Computed values

[HSE06] Zn2SiO4-V, boron-for-silicon substitution, 1 of 4 replaced (remark: doubtful): net spin magnetisation per cell = 0.000 Bohr magnetons, maximum local spin moment = 0.179 Bohr magnetons
[HSE06] TeO2 [C2/c], scandium-for-tellurium substitution, 1 of 8 replaced (remark: doubtful: it includes the strain energy of another functional's geometry): substitution energy E_sub = -4.00 eV
[PET-MAD-S 1.6 (machine-learned potential)] Sr2Pt4AlGe3 [P-4m2], neutral Ge vacancy (5-fold site), 30-atom cell, from the pure elements: E_f = 1.62 eV
[GFN1-xTB (tight binding)] ordered Ge0.5Si2.5C [P3m1], phosphorus-for-carbon substitution (next to 4 Si), 1 of 8 replaced: near-Fermi-level density of states (DOS, window half-width ≈ 0.4 eV) = 0.206 states/eV per atom
[HSE06] TaCrAlC [P-6m2]: near-Fermi-level density of states (DOS, window half-width ≈ 0.2 eV) = 0.302 states/eV per atom, spin polarization near the Fermi level = 45.35 %, maximum local spin moment = 2.254 Bohr magnetons
[PBEsol] MgNi2AuN [P4/mmm]: near-Fermi-level density of states (DOS, window half-width ≈ 0.4 eV) = 0.664 states/eV per atom
[r2SCAN+D3(BJ)] aragonite CaCO3 (0 0 1) [Pnma], 4.0 Å thick: surface energy σ = 0.81 J/m²; vs observed: CaCO3 (R-3c): surface energy 0.23 J/m² (single crystal, solid-vapour)
[SevenNet-l3i5+D3(BJ) (machine-learned potential)] ordered Hf0.75Ti0.25Se2 [R-3m], neutral oxygen interstitial, 24-atom cell, chemical potentials of the pure elements: E_f = -2.21 eV
[MACE-MPA-0 (machine-learned potential)] Mg4IrPdIn2 [P-6m2]: minimum optical phonon frequency ω_min at the Γ point (imaginary modes negative) = 51.96 cm^-1
[HSE06] ScPt2Si2 (1 0 0) [P4/nmm], 5.8 Å thick: calculated energy gap = 0.00 eV
[LDA] CoPt2Cu (11-20) [R-3m], 13.4 Å thick (remark: doubtful: it includes the strain energy of another functional's geometry): surface energy σ = 2.69 J/m²
[PBEsol+D3] Sn2Si2CGe3 [Cmm2], phosphorus-for-carbon substitution (next to 4 Sn), 25% P-doped: near-Fermi-level density of states (DOS, window half-width ≈ 0.4 eV) = 0.108 states/eV per atom